When Rb2Ge2Se5 (C2/c, No. 15) is calculated with HSE06, the theoretical band gap is 2.57 eV. When Li3Mn2Cl8 (C2/m, No. 12) is calculated with r2SCAN+U, the formation energy is -1.68 eV/atom. We ran HSE06 on Cs3Ac3PaS8 (R-3m) and found that its theoretical least direct gap is 1.96 eV. We ran r2SCAN+U on Mo4O11 (Cc, No. 9) and found that its energy above hull is 4 meV/atom and its density is 4.03 g/cm³. When Rb3CoRh2Se6 (C2/m) is calculated with r2SCAN shifted to the HSE06 gap, the refractive index at long wavelengths is 3.06, the electronic permittivity is 9.38, the refractive index at 589 nm is 4.30, the birefringence at long wavelengths is 0.641, the birefringence at 589 nm is 1.769 and the onset of direct absorption at 1 per μm is 1.88 eV. We ran r2SCAN on CaZnPb (P63mc, No. 186) and found that its width of hyperbolic range is 0.00 eV and its mean interband ε2 from 800 to 2500 nm is 14. We ran r2SCAN on Hf2TaRu5Si2 (P4/mbm, No. 127) and found that its unscreened plasma energy of free electrons is 2.85 eV, its least unscreened plasma energy over polarisations is 0.56 eV, its lowest plasmon is 22.11 eV, its sunlight absorbed by an opaque piece is 49 %, its daylight through a 10 nm film is 15 % and its width of hyperbolic range is 0.52 eV. We ran r2SCAN+rVV10 on Pa2PuS6 (C2/m) and found that its nearest neighbours (Pa–S) is 2.60 Å and its nearest neighbours (Pu–S) is 2.77 Å. When 155Gd Mössbauer spectroscopy of GdRuCu (Imma, No. 74) is calculated with r2SCAN, the isomer shift against a source in SmPd3 (Gd) is 0.11 mm/s, the quadrupole coupling (Gd) is -0.87 mm/s, the field gradient Vzz (Gd) is -1.99 ×10²¹ V/m² and the field gradient's asymmetry (Gd) is 0.57. When Zn2MnPuO6 (C2/c, No. 15) is calculated with r2SCAN+U, the formation energy is -2.17 eV/atom. We ran r2SCAN on Ca2Au5Zn4 (Immm) and found that its absorption of a small sphere in water (400 to 700 nm) is 25 μm²/μm³ and its absorption of a small sphere in water (700 to 1350 nm) is 3.7 μm²/μm³. When ScFeAl5 (P4/mmm, No. 123) is calculated with r2SCAN, the log moment slope with log volume is 2.20 and the hydrostatic bulk modulus is 97.2 GPa.